DFT results

C vacancy near the interface of SiO2 on the polar faces of 4H-SiC (model 3), interface 1: SiO2 on Si-face 4H-SiC(0001), depth in SiC: 6.4 Å, nearest neighbors of site: 4 Si
functional: HSE06
remark: one site in one model; this method missed its lab check
vertical level above valence band of 4H-SiC (charge +2 to +1): 2.06 eV
relaxation energy after the vertical transition (charge +2 to +1): 0.53 eV
vertical level above valence band of 4H-SiC (charge +1 to +2): 0.87 eV
relaxation energy after the vertical transition (charge +1 to +2): 0.66 eV
mass-weighted displacement ΔQ between the charge states (+2/+1): 2.1 amu^½ Å